Simulation summary

Formula & Symmetry & Case & Theory & Remark & Highest zone-center phonon frequency [cm⁻¹] \\
\hline
CsCuSe & Cmcm & -1.2% uniaxial strain along [100] & PBE0+SOC & without LO-TO splitting & 326 \\
Ag2HfLiNaS4 & P-42m & - & r2SCAN & without LO-TO splitting & 437 \\
LaNaO4Zr & P4/nmm & - & r2SCAN & without LO-TO splitting & 786 \\
Au4Ti & I4/m & -0.75% uniaxial strain along [100] & PBEsol & without LO-TO splitting & 208 \\
B2CTe & I-42d & - & PBEsol & without LO-TO splitting & 874 \\
AsIrTi & P-62m & - & PBEsol & without LO-TO splitting & 284 \\
L12 Pd3V & - & +1.5% uniaxial strain along [111] & r2SCAN & not the ground state; without LO-TO splitting & 216 \\
IrLiS2 & P6_3/mmc & - & PBEsol & without LO-TO splitting & 351 \\
ClCsO6Pd & P312 & - & MACE-MPA-0+D3(BJ) (machine-learned potential) & without LO-TO splitting & 619 \\
CaCu & Cmcm & - & BEEF-vdW & without LO-TO splitting & 182 \\
Cs2F6K3Li & C2 & - & PET-MAD-S 1.6 (machine-learned potential) & without LO-TO splitting & 394 \\
FO4Sb2Tl & C2/m & - & PBEsol & without LO-TO splitting & 483 \\